Calculated properties

formula  symmetry  case  method  remark  result
I-covered Rh(100) at a coverage of 7.0 I atoms/nm², starting from the clean surface  -  removal of one surface atom as RhI3(g), 1.15 nm² cell  rev-vdW-DF2//r²SCAN+rVV10  not checked against measurements; an upper bound; its electronic state is in doubt; r2SCAN+rVV10's magnetism here may be an artefact  energy cost of removal at the easiest site found, with any ligands abstracted from the surface 6.34 eV
HCOOH adsorbed on Mo(321) precovered with 7.2 Cl per nm²  -  1.11 nm² cell  rev-vdW-DF2  the layer rearranges into a higher form than its reference, and a lower one may exist  q_ads (Bader) -0.95 e; Δφ on adsorption -0.07 eV; wavenumber of the stiffest harmonic adsorbate mode 3232 cm⁻¹
Si3H8(ads) → SiH3SiHSiH3(ads) + H(ads) on Si-terminated PtSi(011), axes b < a < c, at an Cl precoverage of 6.3 nm⁻²  -  1.58 nm² cell  r²SCAN+rVV10//rev-vdW-DF2  not checked against measurements; the surface itself rearranges  ΔEr (each adsorbed species calculated separately) 0.10 eV
sublimation In2(C4H7O3)2(Me)4(s) → In2(C4H7O3)2(Me)4(g) (C4H7O3 has SMILES COC(=O)C(C)[O-])  -  molecular crystal, space group P1, 1 formula unit per primitive cell  PBE0-D4//rev-vdW-DF2  the same calculation in rev-vdW-DF2 missed its lab check on differences between like compounds  sublimation energy at 0 K without ZPE 108.4 kJ/mol; Δ_subH at 298 K 103.8 kJ/mol; D4 term of the sublimation energy excluding zero-point and thermal effects 120.1 kJ/mol
NH2/NH-terminated β-Si3N4(0001) (6.0 NH2 nm⁻², 6.0 NH nm⁻²)  -  band of the antisymmetric C-H stretch of CH2 bonded to two C (mixed with the antisymmetric C-H stretch of CH3 bonded to C; one mode per cell) at the reacting site after the step N-H* + Si(nPr)(OMe)3 → N-Si(nPr)(OMe)2* + MeOH, 1.5 nm² cell  rev-vdW-DF2  not checked against measurements; the product may have lower forms  out-of-plane IR intensity per cell 0.7 km/mol
α-Al2O3  R-3c, #167  Ag_i, charge +2, spin 1/2, about Ci symmetry, nucleus: O with 4 Al at 1.85 to 1.98 Å, 4.63 Å from the atom with the most spin, mean of 2 alike  PBEsol on HSE06 geometries  -  a_iso(¹⁷O) -2.24 MHz; ¹⁷O anisotropic HFCC A_aniso (A∥ = A_iso + 2A_aniso) -1.54 MHz; CQ(¹⁷O) 2.22 MHz; spin-up minus spin-down electron count in the atom's Voronoi cell 0.009 electrons
[Ce(C6H4O2)2(OH)(H2O)]²⁻ in aqueous solution  -  roughly trigonal prismatic, doublet, ligand bound by 4 phenolic O; ligand, in any protonation state: catecholate  ωB97M-V/SMD//B3LYP-D4 with 12 explicit outer waters  -  intrinsic atomic orbital charge summed over the explicit outer waters -0.69 e
(0001)-oriented 4H-SiC in which every outermost silicon atom carries one hydrogen atom  -  etch step (*C)SiF3 + HF(g) + H2O(g) → *CH + H2O(g) + SiF4(g) (HF breaking the last Si-C back bond, with H2O as the proton's relay; once the site has reacted with 2 HF), 0.98 nm² cell  r²SCAN+rVV10  on the hexagonally stacked one of this polytype's two terraces  energy of the highest occupied state of the initial slab, referenced to vacuum -6.46 eV; slab conduction band minimum (CBM) including surface states, relative to vacuum, before reaction -3.65 eV
clean HfN(100) surface after uptake of 9.8 F atoms/nm²  -  removal of one surface atom as HfF(g), 0.81 nm² cell  rev-vdW-DF2//r²SCAN+rVV10  not checked against measurements; a rebuilt layer, which a real surface needn't reach; an upper bound; r2SCAN+rVV10's magnetism here may be an artefact  energy cost of removal at the easiest site found, with any ligands abstracted from the surface 7.60 eV
ordered inverse spinel O4SnZn2  P4122, #91  Be_Sn  r2SCAN  this charge state isn't settled  nearest-neighbour Be–O distance, charge state -2 1.57 Å; Be off-site displacement, q = -2 0.79 Å
freestanding Hf0.5Zr0.5O2 membrane with (100) faces and 6 cation layers, derived from the antipolar orthorhombic Pbca polymorph  -  indexed on a 10.0 × 5.2 × 5.1 Å cell, Hf and Zr in alternate planes, with 2 × (O added as a peroxide) on each face per 27 Å² cell  HSE06 on r²SCAN+rVV10 geometries  not checked against measurements  surface energy (mean of both faces, relative to the crystal and free O2 at 0 K) 2.17 J m⁻²; ΔE vs. bulk m-phase (P21/c) and free O2 at 0 K 653.0 meV per cation; energy of the uncleaved crystal above the bulk monoclinic phase (space group P21/c) 55.4 meV per cation; absolute electrostatic potential energy difference between the vacuum regions on either side of the slab 0.01 eV
Zn-site-doped InGaZnO4 (R3m, La/(La + Zn) = 6.25 at.%, N_La = 7.7×10²⁰ cm⁻³)  -  crystal with Ga and Zn in separate layers, periodic array of neutral dopants, at the undoped r2SCAN lattice, no spin-orbit coupling  LAK on r²SCAN geometries  not checked against measurements  impurity potential seen by electrons 1.09 eV from EC at a crystal momentum transfer of 0.60 Å⁻¹ (rms matrix element × V_cell) 11 eV Å³
Co at the Σ9 (221)[1-10] symmetric tilt grain boundary in fcc Ir  -  1.13 solute atoms per nm²  RPBE  the same calculation in r2SCAN missed its lab check  lowest segregation energy E_seg,min with respect to the most stable solute site in bulk Ir (negative if bound) -0.07 eV
H diffusion along the coincidence interface of Mo(110) with bcc Ta(110)  -  matched at 9:8 surface cells, rotated by 19.5°, Ta strained by 1.1% and 1.1%  PBEsol  the same calculation in r2SCAN missed its lab check; an idealized interface; an atom of the conductor has entered the other material  relative stability of substitutional H (energy above the lowest-energy H state there) 1.17 eV
Ni3Si  Pm-3m, #221  Rh_Ni  r2SCAN  -  q_Bader(Rh) -0.67 e; Rh magnetic moment 0.05 μB; relaxation volume 4.7 Å³; nearest Rh–Si separation 2.47 Å; nearest Rh–Ni separation 2.51 Å
*CH2NH2 → *CHNH2 + *H on Mo5Si3(110) (Si-terminated)  -  -  r²SCAN+rVV10//rev-vdW-DF2  not checked against measurements  ΔEr (each adsorbed species calculated separately) -0.17 eV
the reaction Si(CH3)3(OCH(CH2N(CH3)2)(CH3))* → Si(CH3)2(OCH(CH2N(CH3)2)(CH3))* + CH3* on Ni(111)  -  -  RPBE//rev-vdW-DF2  -  apparent activation barrier, referenced to the gas-phase reactant 2.70 eV
amorphous Si40C44H60 (SiC:H, [H] = 42 at.%)  -  reaction Si-CH3 + CH3OH → Si-OCH3 + CH4 of one molecule with one Si-CH3 bond, at one 1.88 Å bond picked as typical, with the attacked Si bonded to 4 C, and the leaving C to 3 H and 1 Si at angles of 106°, 108° and 120° to the bond  transition-state theory on r²SCAN+rVV10  not checked against measurements; the glass is a bond-switching model; may be several orders of magnitude too high; no tunnelling or back reaction  common logarithm of the rate constant in s⁻¹ at T = 25 °C, given a molecule neighboring the bond -17.4; log10 per-bond rate (s⁻¹, equilibrated with 1 bar of gas, 25 °C) -34.5
an α-In2Se3-type monolayer of In2Te3  -  relaxed from a polar start, fourfold metal below and sixfold above  r2SCAN  not checked against measurements  absolute VBM position (referenced to the vacuum above) -5.813 eV; conduction-band minimum (CBM) measured from the upper-surface vacuum level -4.810 eV
reaction Cu(CH3N(CH2)CH2CH(CH3)O)(dmap)* → Cu(dmap)* + CH3N(CH2)CH2CH(CH3)O* on Al/Cu-terminated θ-CuAl2(101)  -  dmap: 1-dimethylamino-2-propoxide  r²SCAN+rVV10//rev-vdW-DF2  this method puts whole depositions too far uphill; the surface itself rearranges  ΔEr (each adsorbed species calculated separately) -1.24 eV
wurtzite GaN  -  Al_i, charge +1, no free-carrier scattering, 1e20 defects/cm³, averaged over directions  HSE06 (partly with r²SCAN force constants) + T-matrix and Boltzmann transport  the same calculation in r2SCAN missed its lab check on dopants that give free carriers; the defect's scattering is probably a little low; rough, as an atom is too loosely held to be harmonic  phonon thermal conductivity kph at 300 K for a Casimir length of 20 nm 14.7 W/m-K; phonon thermal conductivity kph at 300 K for a Casimir length of 100 nm 29.7 W/m-K; phonon thermal conductivity kph at 300 K for a Casimir length of 1000 nm 50.3 W/m-K
wurtzite ZnO doped with Ce (2.08% of cation sites), charge-compensated by cation vacancies (2.08% of cation sites)  -  stress-free, one quasi-random Zn46CeO48 cell, single domain  HSE06  not checked against measurements  stress-form piezoelectric constant (e33) 1.17 C/m²; stress-form piezoelectric constant (e31) -0.45 C/m²; stress-form piezoelectric constant (e15) -0.38 C/m²; e31,f -0.98 C/m²
lithium- and scandium-codoped wurtzite ZnO, with 8.33% and 8.33% of cation sites occupied, respectively  -  stress-free, one quasi-random Zn40Li4Sc4O48 cell, uniform polarization reversal through the layered hexagonal structure  LDA  not checked against measurements  ferroelectric switching barrier 59.8 meV per formula unit; ΔE(reversed − initial), same dopant site occupancy -1.5 meV per formula unit; half of the polarisation reversal 2P_s along the c-axis 80.1 μC cm⁻²
ligand redistribution MoHCl3(g) + BH3(g) → MoH2Cl2(g) + BH2Cl(g)  -  -  collision-limit rate theory on r²SCAN-D4//ωB97X-D3(BJ)  not checked against measurements; no saddle was found, and the real rate may be far lower  log10 rate constant (upper bound, cm3 molecule-1 s-1, 100 °C, high-P limit) -14.7; log10 rate constant (upper bound, cm3 molecule-1 s-1, 200 °C, high-P limit) -13.3; log10 rate constant (upper bound, cm3 molecule-1 s-1, 300 °C, high-P limit) -12.3; log10 rate constant (upper bound, cm3 molecule-1 s-1, 400 °C, high-P limit) -11.6